With DFT-r2SCAN, we obtain for Li₄(OH)₃Cl (P2₁/m, monoclinic) a band gap pressure coefficient of 129 meV/GPa, a computed dE_g/d ln V of -2.87 eV, a computed direct-gap volume deformation potential aV of -2.87 eV and a B of 22.2 GPa. With r²SCAN+rVV10, we obtain for calcioaravaipaite (Ca₂PbAlF₉) a band gap pressure coefficient of 19.6 meV/GPa, a computed dE_g/d ln V of -1.35 eV, a computed direct-gap volume deformation potential aV of -1.35 eV and a B of 68.8 GPa. With r²SCAN+rVV10, we obtain for Tl₂CdSnS₄ (I4̄2m, tetragonal) a band gap pressure coefficient of -71.7 meV/GPa, a computed dE_g/d ln V of 2.40 eV, a computed direct-gap volume deformation potential aV of 2.40 eV and a B of 33.5 GPa. With r²SCAN+U, we obtain for TlNiCo₃O₈ (C2/m, monoclinic) a band gap pressure coefficient of -9.0 meV/GPa, a computed dE_g/d ln V of 0.85 eV, a computed direct-gap volume deformation potential aV of 1.18 eV, a volume scaling exponent of the magnetic moment of 1.06 and a B of 95.0 GPa. Calculations on Ho₂Cu(SO₄)₂(TeO₃)₂ (P1̄, triclinic) with DFT-r2SCAN (remark: 4f levels left out; 4f moments left out) yield a band gap pressure coefficient of 35.1 meV/GPa, a computed dE_g/d ln V of -2.10 eV, a computed direct-gap volume deformation potential aV of -2.11 eV, a volume scaling exponent of the magnetic moment of -0.09 and a B of 59.8 GPa. With DFT-r2SCAN, we obtain for Sr₂FeCrAsO₃ (P4/nmm, tetragonal) a band gap pressure coefficient of -7.7 meV/GPa, a computed dE_g/d ln V of 0.73 eV, a computed direct-gap volume deformation potential aV of 2.07 eV, a volume scaling exponent of the magnetic moment of 0.38 and a B of 93.7 GPa. Calculations on AgMgInF6 (P42nm) with DFT-r2SCAN yield a band gap pressure coefficient of -19.7 meV/GPa, a computed dE_g/d ln V of 1.67 eV, a computed direct-gap volume deformation potential aV of 1.39 eV and a B of 84.6 GPa. Calculations on Na₂Mn₃Cl₈ (R3̄m, rhombohedral) with r²SCAN+U yield a band gap pressure coefficient of -70.0 meV/GPa, a computed dE_g/d ln V of 1.88 eV, a computed direct-gap volume deformation potential aV of 1.88 eV, a volume scaling exponent of the magnetic moment of 0.01 and a B of 26.9 GPa. Calculations on monoclinic Ba₂BiTaO₆ with DFT-r2SCAN yield a band gap pressure coefficient of -26.8 meV/GPa, a computed dE_g/d ln V of 3.63 eV, a computed direct-gap volume deformation potential aV of 3.61 eV and a B of 136 GPa. With r²SCAN+U, we obtain for trirutile LiFe₂F₆ (P4₂/mnm, tetragonal) a band gap pressure coefficient of 22.3 meV/GPa, a computed dE_g/d ln V of -1.96 eV, a computed direct-gap volume deformation potential aV of -2.01 eV, a volume scaling exponent of the magnetic moment of 0.02 and a B of 88.1 GPa. With DFT-r2SCAN, we obtain for langasite-type Ca₃Al₃TaSi₂O₁₄ a band gap pressure coefficient of 17.5 meV/GPa, a computed dE_g/d ln V of -1.96 eV and a B of 112 GPa. With DFT-r2SCAN, we obtain for Ag₃Zn₂F₇ (I4/mmm, tetragonal) a band gap pressure coefficient of -2.0 meV/GPa, a computed dE_g/d ln V of 0.17 eV, a computed direct-gap volume deformation potential aV of -0.26 eV and a B of 86.3 GPa. Calculations on AgCuHgSiS₄ (I4̄, tetragonal) with DFT-r2SCAN yield a band gap pressure coefficient of 41.5 meV/GPa, a computed dE_g/d ln V of -2.97 eV, a computed direct-gap volume deformation potential aV of -2.97 eV and a B of 71.7 GPa. With DFT-r2SCAN, we obtain for Ba₂CaSeO₆ (Fm3̄m, cubic) a band gap pressure coefficient of 63.5 meV/GPa, a computed dE_g/d ln V of -7.83 eV, a computed direct-gap volume deformation potential aV of -7.83 eV and a B of 123 GPa. With r²SCAN+rVV10, we obtain for Rb₃SbSe₃ (P2₁3, cubic) a band gap pressure coefficient of 3.2 meV/GPa, a computed dE_g/d ln V of -0.05 eV, a computed direct-gap volume deformation potential aV of 0.10 eV and a B of 14.8 GPa. With r²SCAN+rVV10, we obtain for C₂H₆O₂ (P2₁2₁2₁, orthorhombic) a band gap pressure coefficient of 172 meV/GPa, a computed dE_g/d ln V of -2.19 eV, a computed direct-gap volume deformation potential aV of -1.84 eV and a B of 12.8 GPa. With r²SCAN+rVV10, we obtain for Cs₂MgCl₄ (Pnma, orthorhombic) a band gap pressure coefficient of 123 meV/GPa, a computed dE_g/d ln V of -1.78 eV, a computed direct-gap volume deformation potential aV of -1.84 eV and a B of 14.5 GPa. With DFT-r2SCAN, we obtain for K2PbF6 (P-3m1) a band gap pressure coefficient of -0.1 meV/GPa, a computed dE_g/d ln V of 0.00 eV, a computed direct-gap volume deformation potential aV of -0.16 eV and a B of 29.9 GPa. With DFT-r2SCAN, we obtain for K₃NdSi₂O₇ (P6₃/mcm, hexagonal) (remark: 4f levels left out) a band gap pressure coefficient of 25.1 meV/GPa, a computed dE_g/d ln V of -2.24 eV, a computed direct-gap volume deformation potential aV of -2.24 eV and a B of 89.3 GPa. With DFT-r2SCAN, we obtain for GaNbO₄ (P2/c, monoclinic) a band gap pressure coefficient of 15.6 meV/GPa, a computed dE_g/d ln V of -3.30 eV, a computed direct-gap volume deformation potential aV of -3.08 eV and a B of 211 GPa. With r²SCAN+U, we obtain for Ca₂NiRhO₆ (C2/m, monoclinic) a band gap pressure coefficient of -4.0 meV/GPa, a computed dE_g/d ln V of 0.59 eV, a volume scaling exponent of the magnetic moment of 0.48 and a B of 148 GPa. Calculations on Tl₃NbS₄ (I4̄3m, cubic) with r²SCAN+rVV10 yield a band gap pressure coefficient of -119 meV/GPa, a computed dE_g/d ln V of 3.31 eV, a computed direct-gap volume deformation potential aV of 3.31 eV and a B of 27.8 GPa. With DFT-r2SCAN, we obtain for SrSmCuS₃ (Pnma, orthorhombic) (remark: 4f levels left out) a band gap pressure coefficient of -9.4 meV/GPa, a computed dE_g/d ln V of 0.53 eV, a computed direct-gap volume deformation potential aV of 0.53 eV and a B of 57.1 GPa. With DFT-r2SCAN, we obtain for Na₂In₂B₂P₄O₁₆(OH)₂ (P2₁/c, monoclinic) a band gap pressure coefficient of 52.0 meV/GPa, a computed dE_g/d ln V of -3.47 eV, a computed direct-gap volume deformation potential aV of -3.45 eV and a B of 66.8 GPa. In experiments on ZnGa2O4 (spinel, Fd-3m), the bulk modulus is 233 GPa. With DFT-r2SCAN, we obtain for ZnGa₂O₄ (Imma, orthorhombic) a band gap pressure coefficient of 29.1 meV/GPa, a computed dE_g/d ln V of -5.98 eV, a computed direct-gap volume deformation potential aV of -5.98 eV and a B of 206 GPa. With r²SCAN+rVV10, we obtain for CsK₂Ag₃Bi₂ (R3̄m, rhombohedral) a band gap pressure coefficient of -88.5 meV/GPa, a computed dE_g/d ln V of 1.89 eV, a computed direct-gap volume deformation potential aV of 2.67 eV and a B of 21.4 GPa. With DFT-r2SCAN, we obtain for MgCdS₂ (P4̄m2, tetragonal) a band gap pressure coefficient of 51.9 meV/GPa, a computed dE_g/d ln V of -3.12 eV, a computed direct-gap volume deformation potential aV of -3.12 eV and a B of 60.0 GPa. Calculations on C₆H₂₀I₄N₂O₂Pb (P2₁/c, monoclinic) with r²SCAN+rVV10 yield a band gap pressure coefficient of -115 meV/GPa, a computed dE_g/d ln V of 1.91 eV, a computed direct-gap volume deformation potential aV of 1.86 eV and a B of 16.6 GPa. Calculations on Ba₃CoMn₂O₉ (C2/m, monoclinic) with r²SCAN+U yield a band gap pressure coefficient of -18.4 meV/GPa, a computed dE_g/d ln V of 2.21 eV, a computed direct-gap volume deformation potential aV of 1.85 eV, a volume scaling exponent of the magnetic moment of 0.51 and a B of 120 GPa. With DFT-r2SCAN, we obtain for Tl₂ZrW₃O₁₂ (C2, monoclinic) a band gap pressure coefficient of -26.2 meV/GPa, a computed dE_g/d ln V of 2.11 eV, a computed direct-gap volume deformation potential aV of 2.08 eV and a B of 80.7 GPa. Calculations on CoRhF₆ (C2, monoclinic) with r²SCAN+U yield a band gap pressure coefficient of -29.2 meV/GPa, a computed dE_g/d ln V of 1.99 eV, a computed direct-gap volume deformation potential aV of 1.27 eV, a volume scaling exponent of the magnetic moment of 0.01 and a B of 68.3 GPa. With r²SCAN+U, we obtain for CrV₂O₆ (P1̄, triclinic) a band gap pressure coefficient of -2.6 meV/GPa, a computed dE_g/d ln V of 0.21 eV, a computed direct-gap volume deformation potential aV of -0.02 eV, a volume scaling exponent of the magnetic moment of 0.13 and a B of 79.5 GPa.